Computed values

PET-MAD-S 1.6 (machine-learned potential) run on ordered PtGe₀.₅Si₀.₅ (Pmma, #51) finished: Voigt–Reuss–Hill shear modulus = 40.45 GPa, VRH Young's modulus = 111.7 GPa, isotropic Poisson ratio (VRH) = 0.380, longitudinal wave speed c_L in a polycrystal = 3.983 km s⁻¹, shear sound speed (polycrystalline) = 1.751 km s⁻¹, Θ_D (elastic) = 236.3 K
PET-OMat-S (machine-learned potential) run on titanium tantalum silicide (TiTaSi₂) (R3̄m, #166) finished: Voigt–Reuss–Hill shear modulus = 35.42 GPa, VRH Young's modulus = 97.23 GPa, C11 = 183.9 GPa, C12 = 81.23 GPa, C13 = 118.1 GPa, C33 = 141.9 GPa
PET-OMat-S (machine-learned potential) run on ordered In₀.₄Ga₀.₂Al₀.₄N (Imm2, #44) finished: Voigt–Reuss–Hill shear modulus = 85.97 GPa, VRH Young's modulus = 216.8 GPa, isotropic Poisson ratio (VRH) = 0.261, Vickers hardness predicted by an empirical model = 12.98 GPa, longitudinal wave speed c_L in a polycrystal = 6.966 km s⁻¹, shear sound speed (polycrystalline) = 3.962 km s⁻¹
PET-OMat-S (machine-learned potential) run on ordered InSb₀.₅As₀.₅ (P4̄m2, #115) finished: Voigt–Reuss–Hill shear modulus = 21.11 GPa, VRH Young's modulus = 54.56 GPa, mixing energy relative to InSb and InAs in the F4̄3m structure = 16.23 meV per atom, isotropic Poisson ratio (VRH) = 0.292, longitudinal wave speed c_L in a polycrystal = 3.664 km s⁻¹, shear sound speed (polycrystalline) = 1.985 km s⁻¹